Calculated properties

[r2SCAN+rVV10 with HSE06 band edges] Ag(001) in contact with B-type pentoxide-type Nb2O5(111): n-type barrier height = 0.510 eV
[r2SCAN+rVV10] Rb2Se(111) [Fm-3m] covered by Ca3BN3(110) [P4/mmm]: work of separation W_sep = 0.361 J/m^2, shortest film–substrate distance = 2.90 Å, interface dipole Δ = 1.65 eV
[r2SCAN+rVV10] Zr2N2S(0001) [P63/mmc] covered by TaN(100) [Fm-3m], lattice match 2 (remark: this method failed a lab check: work of separation): work of separation W_sep = 2.57 J/m^2
[r2SCAN+rVV10] Mg(0001)/GaTe monolayer: unrelaxed work of adhesion = 0.255 J/m^2, vertical separation dz at the interface = 3.49 Å, contact work function = 3.91 eV, change in E_vac after adding the 2D layer = 0.0463 eV
[r2SCAN+rVV10] LaOS(201) [Cmce] covered by TiC(100) [Fm-3m] (remark: this method failed a lab check: work of separation): work of separation W_sep = 1.10 J/m^2
[r2SCAN+rVV10] SrNbO3(100) [Pnma] covered by IrO2(100) [P42/mnm]: work of separation W_sep = 3.91 J/m^2, shortest film–substrate distance = 1.93 Å, work function difference (IrO2 minus SrNbO3) = 4.02 eV
[r2SCAN+rVV10] InF3(01-12) [R-3c] covered by CdTe(110) [F-43m]: work of separation W_sep = 0.673 J/m^2, shortest film–substrate distance = 2.17 Å, interface dipole Δ = -0.644 eV
[r2SCAN+rVV10 with HSE06 band edges] ScS(100) [Fm-3m] contact on Sb2Se3(100) [Pnma] (remark: this method failed a lab check: a barrier's change between two metals on one substrate): n-type barrier height = 0.0658 eV, p-type barrier height = 1.28 eV